Calculated properties

Hf₅Ga₂C₃ (R3̄m, #166)
functional: MACE-MPA-0 (machine-learned potential)
VRH shear modulus G: 94.59 GPa
VRH Young's modulus: 232.2 GPa
C11: 306.7 GPa
C12: 97.81 GPa
C13: 80.31 GPa
C33: 187.7 GPa

BN (F-43m), +1.2% shear strain between [110] and [001]
functional: HSE06+BSE
589 nm reflectivity: 14.77 %
refractive index at a wavelength of 589 nm: 2.248
refractive index at a wavelength of 193 nm: 2.584
absorption index k at 193 nm: 0.000
expt.: unstrained BN (cubic (zincblende), F-43m): refractive index 2.117 (at 589 nm, 300 K)

LiHf2N3 (P-3m1)
functional: PET-OMAD-S+D3(BJ) (machine-learned potential)
formation energy: -1.77 eV/atom

Gd₂Ag₂In (P4/mbm, #127)
functional: HSE06
lowest zone-center optical phonon frequency (negative if imaginary): 50.13 1/cm